| crystal | space group | functional | remark | piezoelectric modulus d<sub>15</sub> [pC/N] | piezoelectric modulus d<sub>31</sub> [pC/N] | piezoelectric modulus d<sub>33</sub> [pC/N] |
|---|---|---|---|---|---|---|
| 6H-SiC | P6<sub>3</sub>mc | r2SCAN meta-GGA | signs depend on the cell's orientation | -0.1 | 0.0 | -0.1 |